Calculations on the (0 1 0) Bi₃ScSe₆ surface (P2₁/m) (6.0 Å thick) with HISS+SOC yield a calculated energy band gap of 1.27 eV. With DFT-PBEsol, we obtain for the (0 1 0) IrV₂WO₈ surface (Imm2) (9.9 Å thick) a surface formation energy of 0.85 J/m^2. Calculations on ZrHf₄SSe₉ (Cm) with rev-vdW-DF2 (remark: doubtful) yield an electron effective mass of 0.45 m0. With MACE-MPA-0 (machine-learned potential), we obtain for CuIr₃Hf₄ (I4/mmm) a C44 of 62.08 GPa and a Poisson's ratio ν_H in the Hill approximation of 0.382. With SevenNet-0 (machine-learned potential), we obtain for Sn₆Cu₄AuCo (C2/m) a min. optical phonon freq. at Γ (imag. as negative) of 43.24 1/cm. Calculations on Mn₆Nb₃TaTi₂ (I4mm) with GAM yield an average DOS within approximately ±0.4 eV of the Fermi level of 0.656 states/eV per atom and a spin polarization near E_F of -33.83 %. With DFT-r2SCAN, we obtain for a (001) film of Rh₅Cr₂ (t_film ≈ 10 Å, surface ∥ parent {11-23}_hex, Ir replacing the outermost Rh) (remark: doubtful) an average DOS within approximately ±0.2 eV of the Fermi level of 1.011 states/eV per atom, a spin polarization near E_F of 31.19 % and a highest spin moment of any atom of 3.309 Bohr magnetons. Calculations on a neutral Cu-site vacancy (next to 9 Cu, 2 La and 1 Ni) in Cu₁₁NiLa (P1̄) (26 atoms per supercell, pure elements as reference) with DFT-HSE06 (remark: doubtful: it includes the strain energy of another functional's geometry) yield an E_f of 0.97 eV.